Simulation summary

Sn3TiSe8 (space group R-3m, No. 166) | SevenNet-0 (machine-learned potential) (remark: without LO-TO splitting) | top optical phonon: 200 cm⁻¹